formula & space group & theory & remark & alloy formation enthalpy from the P4/mmm parent compounds LiBi and LiMg [meV atom⁻¹] \\
\hline
Li4MgBi3 & I4/mmm, #139 & r²SCAN & doubtful: the cell and its end members may not have kept one structure & -38.90 \\
Li2MgBi & P4/mmm, #123 & PET-OMat-S (machine-learned potential) & doubtful: the cell and its end members may not have kept one structure & -122.0 \\